Formula  Space group  System  Functional  Remark  Result  expt.
ZrNi3Zn2  P-3m1  -  HSEsol  -  density of states within about 0.4 eV of the Fermi level 0.481 states/eV per atom  -
Si  P2_1/m, #11  -  HISS  -  theoretical smallest direct gap 1.035 eV  Si (Fd-3m): smallest direct gap 3.43 eV (0 K, at zone centre)
fluorite-type CoSi2  Fm-3m  Cr substituting for Co, 1 in 8  hybrid DFT (HSE06)  -  density of states within about 0.4 eV of the Fermi level 0.226 states/eV per atom  -
In2PdLa3Mg3  P-62m, #189  -  BEEF-vdW  -  density of states within about 0.2 eV of the Fermi level 0.954 states/eV per atom  -
ordered Mg0.5Hg0.25Zn0.25S  P3m1, #156  -  PET-MAD-S 1.6+D3(BJ) (machine-learned potential)  -  formation energy -1.17 eV per atom  -
CaTi2O4-type Al2MgO4  -  O-site As (As_O) (next to 4 Al), 1 of 40 replaced  DFT-PBEsol  -  substitution energy 10.52 eV  -
InPO4  I4_1/amd, #141  neutral vacancy on the In sublattice (V_In), 36-atom host supercell, chemical potentials taken from the elemental phases  DFT-PBEsol  -  formation energy 9.24 eV  -
Sn3Pd2RhY2La  Amm2, #38  (0 1 0) facet, 6.5-Å-thick slab  DFT (r2SCAN)  -  work function 3.25 eV  -
gray tin (Sn)  -  substitutional Cu dopant (Cu_Sn), 1 of 32 replaced  DFT-PBEsol  doubtful  substitution energy 1.24 eV  -
Zn5Pd6Fe  C2/m, #12  (1 0 0) facet, 19.6-Å-thick slab  BEEF-vdW  -  density of states within about 0.2 eV of the Fermi level 0.446 states/eV per atom; spin polarisation near the Fermi level -35.57 %; largest spin moment on one atom 3.069 μB  -
ZrSSe  P2/m, #10  freestanding sheet, 1L  HSE06+D3  -  mean distance to the nearest neighbour 2.600 Å; height between the outermost atoms 3.213 Å; lattice constant a 3.724 Å; lattice constant b 6.440 Å  -
GdP5  P2_1/m, #11  (0 0 1) facet, 5.2-Å-thick slab  DFT-PBEsol  doubtful: the cells may differ in a second way, such as a distortion that only some of them made, so their differences needn't come from the stated change  surface energy 0.98 J/m²  -
Rh2MgSi  Fm-3m, #225  neutral vacancy on the Rh sublattice (V_Rh), periodic cell with 32 atoms  DFT-PBEsol  -  density of states within about 0.4 eV of the Fermi level 0.315 states/eV per atom  -
Mn2VZrHf2Si4  Cm, #8  -  hybrid DFT (HSE06)  -  volume 15.1 Å³ per atom  -
ZnHgCdS3  P3m1, #156  -  DFT (r2SCAN)  -  lattice constant a 4.037 Å; lattice constant c 10.05 Å  -
AlCoLa2O6  R-3, #148  -  DFT (r2SCAN)  -  lattice constant a 5.377 Å; lattice constant c 13.07 Å  -
GaPt2Y  P6_3/mmc, #194  -  DFT (r2SCAN)  -  volume 18.6 Å³ per atom  -
BiTlLiCs  R3m, #160  (11-20) facet, 9.8-Å-thick slab  DFT-PBEsol  -  ionization energy 3.21 eV  -
epsilon-TaN  P-62m, #189  Ta-site Lu (Lu_Ta) (6-fold site), 1 of 18 replaced  r²SCAN+rVV10  -  density of states within about 0.4 eV of the Fermi level 0.122 states/eV per atom  -
BaSi2  P6/mmm  K substituting for Ba, 1 in 12  DFT (r2SCAN)  -  substitution energy 1.47 eV  -
Ga5Mg  R32, #155  neutral vacancy on the Ga sublattice (V_Ga) (next to 10 Ga and 2 Mg), periodic cell with 24 atoms  DFT-PBEsol  -  mean outward shift of the defect site's first shell of neighbours -0.058 Å; largest shift of a host atom 0.215 Å  -
CoAlIr4Pt6  Amm2, #38  -  optB88-vdW  not the ground state; doubtful: it includes the strain energy of another functional's geometry  formation energy -0.09 eV per atom  -
wurtzite-stannite CdCu2SiS4  -  Si-site Ge (Ge_Si), 1 of 4 replaced  r²SCAN+D3(BJ)  -  substitution energy 1.01 eV  -
Sc2Te3  C2/m, #12  -  r²SCAN+SOC  doubtful: it includes the strain energy of another functional's geometry  formation energy -1.45 eV per atom  -
In3Se2S2  C2/m, #12  -  DFT-PBEsol  without LO-TO splitting  highest zone-center phonon 224 cm⁻¹  -
In2Sc6N  Fm-3m, #225  (1 1 1) facet, 10.3-Å-thick slab  r²SCAN+SOC  doubtful: it includes the strain energy of another functional's geometry  surface energy 1.29 J/m²  -
AlNi5As  P4/mmm, #123  neutral vacancy on the Al sublattice (V_Al), periodic cell with 28 atoms  TASK  -  density of states within about 0.4 eV of the Fermi level 0.849 states/eV per atom  -
InN  -  In-site Hf (Hf_In), 1 of 18 replaced  OFR2  -  theoretical gap between filled and empty levels 0.000 eV  -
ordered Mg0.2Zn0.8Zr  P4/mmm, #123  (1 0 1) facet, 13.0-Å-thick slab  AM05  -  theoretical band gap 0.00 eV  -
CdAgNaSe2  P3m1, #156  -  OFR2  doubtful: it includes the strain energy of another functional's geometry  formation energy -0.65 eV per atom  -
SnPb2MgSe4  P-1, #2  neutral vacancy on the Se sublattice (V_Se) (next to 2 Mg, 3 Pb and 1 Sn), 32-atom host supercell, chemical potentials taken from the elemental phases  DFT-PBEsol  -  formation energy 2.35 eV  -
PdSc3O  Cmcm, #63  neutral vacancy on the Sc sublattice (V_Sc) (14-fold site), periodic cell with 30 atoms  PBEsol+DMFT  -  largest lasting moment of a d shell in the paramagnet 0.012 μB; largest instantaneous moment of a d shell 0.778 μB  -